{"compound": "Cd4S3O", "space_group": "P-43m", "method": "PET-OMat-S (machine-learned potential)", "volume [Å³ per atom]": 23.6}
{"compound": "Hg5CdS4Te2", "space_group": "P3m1", "method": "DFT (PBEsol)", "volume [Å³ per atom]": 28.1}
{"compound": "Sr2MnZnO2Se2", "space_group": "Cm", "method": "DFT (PBEsol)", "volume [Å³ per atom]": 20.2}
{"compound": "Al2InNAs2", "space_group": "P3m1", "system": "-1% (0001) biaxial strain", "method": "DFT (r2SCAN)", "volume [Å³ per atom]": 19.8}
{"compound": "BiIrTi6", "space_group": "Pm-3", "system": "+0.5% (001) biaxial strain", "method": "DFT (PBEsol)", "volume [Å³ per atom]": 16.6}
{"compound": "PdCaGe", "space_group": "P6_3/mmc", "method": "DFT (r2SCAN)", "volume [Å³ per atom]": 20.9}
{"compound": "NaAgGa2O4", "space_group": "R-3m", "system": "2 + 2 superlattice", "method": "DFT (PBEsol)", "volume [Å³ per atom]": 12.1}
{"compound": "zinc-blende GaSb", "system": "+3% (110) biaxial strain", "method": "DFT (LDA)", "volume [Å³ per atom]": 29.0}
{"compound": "CoTeI", "space_group": "Pmmn", "system": "3 GPa", "method": "DFT (LDA)", "volume [Å³ per atom]": 23.1}
{"compound": "TaNa3Se2S2", "space_group": "Fmm2", "method": "HISS", "volume [Å³ per atom]": 30.2}
{"compound": "MoNb5", "space_group": "Cmmm", "method": "DFT (r2SCAN)", "volume [Å³ per atom]": 17.6}
{"compound": "BaAgInSn2", "space_group": "Imm2", "method": "GAM", "volume [Å³ per atom]": 31.4}